According to DFT-PBE, monoclinic ordered Mg0.5Zn0.5O (Cm) (-1% strain applied along the [100] axis) has a longest center-to-vertex distance in the Zn coordination polyhedron of 2.016 angstrom and a ⟨ε_⊥⟩ of 0.313 %.